DFT results

GaAlO₃ (space group #161), fixed InAlO₃ cell by DFT-PBEsol => average nearest-neighbor distance 1.971 angstrom, average distance from the Ga site to its 6 nearest neighbors 2.077 angstrom
ordered W₀.₅Mo₀.₅N (space group #25), +1.5% strain along [100], no Poisson relaxation by DFT-r2SCAN => average nearest-neighbor distance 2.178 angstrom, shortest Mo–X distance (X in the first shell) 2.197 angstrom, longest Mo bond length in the first coordination shell 2.236 angstrom
Ti₃InN₄ (space group #221), fixed Hf₃InN₄ cell by DFT-PBE => average nearest-neighbor distance 2.305 angstrom, average distance from the Ti site to its 6 nearest neighbors 2.305 angstrom
Na₄TeO₅ (space group #2), +3.6% (001) biaxial strain, out-of-plane dimension fixed by DFT-PBEsol => average nearest-neighbor distance 2.122 angstrom, shortest O–X distance (X in the first shell) 1.920 angstrom, longest O bond length in the first coordination shell 2.095 angstrom
MgCdZn₂O₄ (space group #156), -3% strain along [11̄00], no Poisson relaxation by DFT-PBEsol => average nearest-neighbor distance 1.973 angstrom, shortest Mg–X distance (X in the first shell) 1.939 angstrom, longest Mg bond length in the first coordination shell 1.973 angstrom
CdZnTe2 (space group R3m), on the lattice of CdCrTe2 by DFT-PBEsol => average nearest-neighbor distance 2.680 angstrom, average distance from the Zn site to its 4 nearest neighbors 2.674 angstrom
Cd₂InN (space group #63), fixed Zn₂InN cell by DFT-PBE => average nearest-neighbor distance 2.285 angstrom, average distance from the Cd site to its 2 nearest neighbors 2.129 angstrom
double perovskite Sr₂NiTeO₆ (space group #12), fixed Sr₂ZnTeO₆ cell by DFT-PBEsol => average nearest-neighbor distance 2.066 angstrom, average distance from the Ni site to its 6 nearest neighbors 2.069 angstrom
GeSb (space group #225), fixed SnSb cell by DFT-PBEsol => average nearest-neighbor distance 3.038 angstrom, average distance from the Ge site to its 6 nearest neighbors 3.038 angstrom
Ba4As2O (space group I4/mmm), on the lattice of Ba4Sb2O by DFT-PBEsol => average nearest-neighbor distance 3.012 angstrom, average distance from the As site to its 9 nearest neighbors 3.658 angstrom
Ge₂MoCrSe₆, freestanding sheet by DFT-PBE (remark: not the ground state) => average nearest-neighbor distance 2.450 angstrom, separation of the outermost nuclei along the surface normal 3.293 angstrom, length of lattice vector a 6.446 angstrom, average distance from the Se site to its 3 nearest neighbors 2.557 angstrom
YInTe2Cl2, sheet, +2.4% biaxial strain in its plane by DFT-PBE => average nearest-neighbor distance 2.695 angstrom, separation of the outermost nuclei along the surface normal 3.435 angstrom, shortest Y–X distance (X in the first shell) 2.671 angstrom, longest Y bond length in the first coordination shell 3.196 angstrom
ZrVSe₂Te₂, freestanding sheet, both in-plane lattice constants changed by +1.6% by DFT-PBEsol => average nearest-neighbor distance 2.612 angstrom, separation of the outermost nuclei along the surface normal 3.389 angstrom, shortest Te–X distance (X in the first shell) 2.747 angstrom, longest Te bond length in the first coordination shell 2.901 angstrom
Ga₂S₂Se (space group #164), P = 0.5 GPa by PBE+D3(BJ) (remark: doubtful) => average nearest-neighbor distance 2.330 angstrom, shortest Ga–X distance (X in the first shell) 2.312 angstrom
KHAs2O6 (space group P21/c), +3.6% biaxial strain in the (100) plane, other dimensions held by DFT-PBE => average nearest-neighbor distance 1.707 angstrom, shortest O–X distance (X in the first shell) 1.008 angstrom, longest O bond length in the first coordination shell 1.951 angstrom
GeSb₂Se₂Te₂, freestanding sheet, uniaxial ε = -1.5% along the shortest lattice translation by rVV10 => average nearest-neighbor distance 2.895 angstrom, separation of the outermost nuclei along the surface normal 11.08 angstrom, shortest Se–X distance (X in the first shell) 2.682 angstrom, longest Se bond length in the first coordination shell 2.876 angstrom, in-plane strain perpendicular to the loading direction 0.459 %